formula  space group  theory  lowest optical phonon at the zone centre (negative if imaginary) [cm⁻¹]
YSbO4  I41/amd, no. 141  MACE-MPA-0 (machine-learned potential)  67.36